Simulation summary

- amorphous HfO2 with 6.7 OH per nm², reaction C3H9OSi* + H2O → C3H10OSi + OH* at a full inhibitor layer of (dimethylamino)trimethylsilane (bound by SiMe3(NMe2) + H* → SiC3H9* + C2H7N; 2.5 per nm²), 1.19 nm² cell, gas at 10 Pa: transition-state theory on ωB97M-V//r2SCAN+rVV10 (remark: r2SCAN+rVV10 missed its lab check on layers' densities and losses; one patch of a glass that a learned potential made) log10 of the net rate per site in s⁻¹, ignoring competing reactions (150 °C) -1.1, log10 of the net rate per site in s⁻¹, ignoring competing reactions (250 °C) -0.7, log10 of the net rate per site in s⁻¹, ignoring competing reactions (350 °C) -0.5, log10 of the net rate per site in s⁻¹, ignoring competing reactions (450 °C) -0.4
- interstitial O at the Σ = 51 asymmetric grain boundary (1 $\bar{4}$ 0)/($\bar{1}$0 $\bar{2}$ 7) (48.9°) in bcc-Mo, MLIP stability rank 76/121 (rank 1 most stable), solute coverage 0.81 atoms/nm²: r2SCAN meta-GGA (remark: not checked against measurements; the solute changed the boundary's structure) segregation energy from its most stable site in bulk Mo (negative if bound) -1.56 eV
- an interstitial H2 molecule in amorphous InGaZnO4 of low density (5.24 g/cm³), mean over sites beside voids: HSE06 (relaxed in HSE06) (remark: a learned potential made the glass; not checked against measurements) lowest single-hop barrier (charge 0, from H2 to one H on metal and a hydroxyl) 0.54 eV, lowest single-hop barrier (charge 0, H2 moves to another place) 0.92 eV
- Mo(110)/VSi$_{2}$(0001) contact (bcc Mo, C40 VSi$_{2}$), stack given from the bottom upwards, 10:4 matched surface cells, coherency strain up to 0.8%, azimuthal misorientation 4° between successive crystals' close-packed rows: RPBE (remark: the same calculation in r2SCAN missed its lab check; an idealized interface) work of adhesion (between the lower Mo and the upper VSi2) 3.80 J/m²
- NiSi(010) surface step SiHI(ad) → SiI(ad) + H(ad) (Ni/Si-terminated, cell edges b < a < c): rev-vdW-DF2 (remark: not checked against measurements) reaction energy (each species adsorbed separately) -0.27 eV
- hexagonal boron nitride, boron-site calcium, at the chemical-potential limit giving the lowest formation energy, Δμ(Ca) = -1.6 eV, Δμ(B) = -1.77 eV (elemental references): r2SCAN+rVV10 with HSE06 band edges (remark: not converged with the cell's size; the defect may not keep this charge in a larger cell; not checked against measurements) formation energy with Fermi level at valence band top (charge -2) 14.29 eV
- amorphous indium gallium oxide with an atomic In:Ga ratio of 1:2, Ga atom (neighbours O at 1.82, 1.83 and 1.84 Å; nearest metal Ga at 2.99 Å; 1.98 Å from the defect) with the most spin in its sphere at an O vacancy (charge +1; the missing O was bonded to 3 Ga; nearest metals Ga at 2.0 Å, Ga at 2.1 Å, Ga at 2.4 Å, Ga at 2.8 Å and Ga at 3.3 Å): r2SCAN meta-GGA (remark: a learned potential made the glass; this form is never the stable one in HSE06) net s spin on the atom (in its PAW sphere) 0.078 electrons, net p spin on the atom (in its PAW sphere) 0.085 electrons, net d spin on the atom (in its PAW sphere) 0.010 electrons
- freestanding (111)-oriented Hf$_{0.5}$Zr$_{0.5}$O$_{2}$ thin film 5 cation layers thick, cut from the ferroelectric orthorhombic Pca2_1 phase, polarization along the c axis, alternating Hf/Zr layers, coverage of 4 H$_{2}$O per 45 Å² on each surface: r2SCAN+rVV10 (remark: not checked against measurements) mean bond length of OH bound to 2 cations (at the polarization's positive face) 2.20 Å, mean Bader charge of OH bound to 2 cations (at the polarization's positive face) -0.71 e, mean bond length of OH bound to 3 cations (at the polarization's positive face) 2.29 Å, mean Bader charge of OH bound to 3 cations (at the polarization's positive face) -0.70 e, mean bond length of H2O bound to 1 cation (at the polarization's positive face) 2.42 Å, mean Bader charge of H2O bound to 1 cation (at the polarization's positive face) -0.01 e
- reaction TiSi(s) + SiH4(g) → TiSi2(s) + 2 H2(g): optB88-vdW//rev-vdW-DF2 (remark: not checked against measurements) electronic reaction energy -0.10 eV, reaction free energy with each gas at 1 bar (200 °C) -0.64 eV, reaction free energy with each gas at 1 bar (300 °C) -0.74 eV, reaction free energy with each gas at 1 bar (400 °C) -0.84 eV
- interstitial hydrogen in amorphous indium zinc oxide (In:Zn = 1:5), N = 150 atoms, sample 5: DD-PBE0 (remark: a learned potential made the glass; the activation energy is too high, to judge by measurements) long-range migration barrier from the deepest site (charge +1) 1.24 eV
- Si$_{2}$Cl$_{6}$ adsorbed on OH-terminated amorphous Al$_{2}$O$_{3}$ (7.2 OH nm⁻²), coverage 0.90 × 10¹⁴ cm⁻², molecular state: rev-vdW-DF2//r2SCAN+rVV10 (remark: not checked against measurements; one small patch, and a learned potential made the glass; the surface is metastable, as it has a lower form; a bond of the surface opens) adsorption energy (negative if bound) -1.13 eV
- amorphous indium gallium oxide with an atomic In:Ga ratio of 1:5, Ga atom (bonded to 5 O; 2.55 Å from the defect) at interstitial H (charge -1; as a hydroxyl; nearest metals Ga at 2.6 Å, Ga at 2.6 Å, Ga at 2.7 Å, Ga at 2.8 Å and Ga at 2.8 Å): r2SCAN meta-GGA (remark: not checked against measurements; a learned potential made the glass; metals trap two of the electrons, and in HSE06 such forms are almost never as stable as charge +1; includes a lasting rearrangement of the glass; without the cell's charged background, about 0.2 eV higher per unit of positive charge; with the core hole its sign may differ) initial-state Ga 1s binding-energy shift (relative to its element's mean in the defect-free film) 0.30 eV, initial-state Ga 1s binding-energy shift (relative to the same atom without the defect) -0.17 eV
- gas-phase dissociative electron attachment e⁻ + AlMe2(CH2Ph) → AlMe2 + CH2Ph⁻: r2SCAN-D4//ωB97X-D3(BJ) (remark: not checked against measurements) thermochemical threshold energy at 0 K 1.98 eV
- near-interfacial H_i defect in an a-HfO$_{2}$/a-InGaZnO$_{4}$ stack, amorphous HfO$_{2}$ layer, 0.5 Å away from interface 1, bonded to 1 oxygen when the charge is +1, and to 1 indium and 1 zinc when it is -1: HSE06 hybrid DFT (remark: one site in one model) net spin moment (charge state +1) 0.00 μB, length of the H atom's shortest bond, to O (charge state +1) 0.969 Å, intrinsic atomic orbital (IAO) charge of the H atom (charge state +1) 0.40 e
- iridium (Ir) in #225, tensile loading in the [211] direction, uniaxial stress state: r2SCAN meta-GGA (remark: past the first instability in r2SCAN) strain energy (at 7.5% tensile strain) 122.5 meV/atom, strain energy (at 10% tensile strain) 200.8 meV/atom, strain energy (at 12.5% tensile strain) 287.4 meV/atom, strain energy (at 15% tensile strain) 375.0 meV/atom, strain energy (at 17.5% tensile strain) 457.8 meV/atom
- a free-standing (101) film of 6 cation layers cut from tetragonal (P42/nmc) HfO2, indexed on a 3.6 × 3.6 × 5.2 Å cell, bare, doped with 1 Ta for Hf and 1 N for O per 45 Å² cell, dopants in the second cation layer: r2SCAN on r2SCAN+rVV10 geometries (remark: the same calculation in r2SCAN+rVV10 missed its lab check; includes the doped film's leaving its phase; the doped film is only metastable with the dopants in the middle) segregation energy from the film's middle (negative if favorable) -1.16 eV per Ta